With TASK, we obtain for an N dangling bond bonded to three Ga in the Al2O3/GaN(0001) interfacial region (1.2 Å deep in GaN, interface 2, N-face (000-1) GaN/Al2O3) (remark: one site in one model; the same calculation in HSE06 failed its lab check on Si and SiC) a transition level above valence band of GaN (0/-1) of 0.70 eV.
With r2SCAN meta-GGA, we obtain for V_O near the SiO2/GaN interface on the polar faces of GaN (4.4 Å deep in a-SiO2 on Ga-face GaN (0001), interface 1, 2 Si neighbours) (remark: one site in one model; a metastable level in HSE06; a nearby site is lower; a lower state of another sort isn't counted; the same calculation in HSE06 missed its lab check) a transition level above valence band of GaN (+1/0) of 0.82 eV.
With r2SCAN meta-GGA, we obtain for interstitial H near the Si3N4/GaN interfaces on both polar faces (defect bound to 1 N at q = +1 and to 1 Si at q = -1, located in amorphous Si3N4 2.5 Å from interface 2 with N-polar (000-1) GaN) (remark: one site in one model; a metastable level in HSE06; the H stays a proton, with its electrons on the stack's own atoms; its depth differs with its charge; the same calculation in HSE06 missed its lab check) a transition level above valence band of GaN (0/-1) of 1.99 eV.
Calculations on interstitial H near the interface of pseudomorphic Al0.25Ga0.75N on GaN(0001) (2.5 Å into the Al0.25Ga0.75N from interface 1, the Ga face, (0001), of GaN against Al0.25Ga0.75N, bonded to 1 Ga + 1 N at charge +1, bonded to 1 Al + 2 Ga at charge -1) with HSE06 hybrid DFT (remark: one site in one model; a metastable level; this method missed its lab check) yield a transition level above valence band of GaN (0/-1) of 1.96 eV, a transition level below conduction band of GaN (0/-1) of 1.25 eV, a transition level above valence band of Al0.25Ga0.75N (0/-1) of 2.16 eV and a transition level below conduction band of Al0.25Ga0.75N (0/-1) of 1.56 eV.